Ta migration by the vacancy mechanism in ZrC (space group Fm-3m) (on Zr's site, paired with a vacancy of Zr) was studied in optB86b-vdW on r2SCAN geometries (remark: not checked against measurements), where its solute-vacancy binding energy (positive if they attract) equals 0.16 eV.